Calculated properties

According to r2SCAN meta-GGA, a HNiOCl(010) slab in R3m (film thickness 4.9 Å) has a total magnetic moment per atom of 0.50 μB/atom.

According to DFT-LDA, La2YNi2B2N3 in I4/mmm has a mean density of states in a window of roughly ±0.4 eV centred on E_F of 0.391 states/eV per atom.

At the HSEsol level, a thin (11-20)-oriented layer of Mn2FeCo (around 7 angstroms thick, outermost manganese swapped out for nickel) (remark: doubtful) shows a WF of 4.02 eV.

According to HSE06 hybrid DFT, Sr2HfZrO6 in I4/m (remark: doubtful: the cell and its end members may not have kept one structure) has a ΔH_mix relative to SrHfO3 (I4/mcm) and SrZrO3 (I4/mcm) of 0.109 meV atom⁻¹.

At the MACE-MPA-0 (machine-learned potential) level, a LaCO(010) slab in C2/m (film thickness 7.9 Å) shows a surface energy per unit area of 0.88 J/m².

At the HSE06 hybrid DFT level, an orthorhombic LaTaO4(110) slab (film thickness 11.4 Å) shows an E_vac − E_VBM of 6.66 eV.

According to r2SCAN+D3(BJ), a 2D form of hexagonal ZnIn2S4 in P63mc (1L) has an energy of cleavage of 0.56 J/m².

At the DFT (PBEsol) level, a thin (101)-oriented layer of BaMg (thickness ≈ 12 Å) shows a WF of 2.51 eV.

According to r2SCAN meta-GGA, a thin (001)-oriented layer of ordered Ba0.5Sr0.5 (thickness ≈ 10 Å) has a mean density of states in a window of roughly ±0.2 eV centred on E_F of 1.494 states/eV per atom.

According to r2SCAN+rVV10, a Cr2Mn(10-10) slab in P-3m1 (film thickness 10.2 Å) has a surface energy per unit area of 3.85 J/m².

At the PET-OMat-S (machine-learned potential) level, Fe2Co3Ge in P-3m1 shows an elastic stiffness constant C44 of 63.01 GPa, a Poisson's ratio (Voigt–Reuss–Hill average) of 0.312, a v_L (polycrystal) of 5.567 km s⁻¹, a transverse sound velocity v_t of the polycrystalline aggregate of 2.908 km s⁻¹ and a Debye temperature from elastic constants of 426.9 K.

At the r2SCAN meta-GGA level, the (11-20) surface of UAuSn in P63/mmc (10.0 Å film) shows a mean density of states in a window of roughly ±0.2 eV centred on E_F of 0.781 states/eV per atom, a spin polarization around the Fermi energy of 51.08 % and a maximum local spin moment of 2.743 μ_B.

At the BEEF-vdW level, Zn_Zr in zircon (ZrSiO4) (substituted fraction x = 1/6) shows a substitutional energy of 11.11 eV.

According to r2SCAN meta-GGA, Bi_Cd (site 1 of 2) in Cd4SnSe5 in C2/m (substituted fraction x = 1/12) has a lattice parameter a of 7.092 Å, a unit cell dimension b of 4.093 Å, a c of 16.87 Å, an average distance from the dopant site to its 6 nearest neighbors of 2.928 Å and a lattice volume change on a per-atom basis of 1.983 %.

According to rMS-RPBEl, neutral V_Ti in TiMnO4 in P21/c (pure-element reservoirs, 36-atom supercell) (remark: doubtful: it includes the strain energy of another functional's geometry) has a ΔE_f of 13.54 eV.

According to DFT (PBEsol), Sn14SiC in I-42m has an average volume per atom of 30.7 Å³ per atom.